PBEsol run on LiBaGaP₂ [I4̄m2, no. 119] finished: volume = 21 Å^3/atom
PBEsol run on AgAl(101̄0) surface [R3̄m, no. 166], 5.1 Å thin film finished: average nearest-neighbor distance ⟨dNN⟩ = 2.608 Å, film thickness (nucleus to nucleus) = 4.493 Å, shortest interatomic contact = 2.589 Å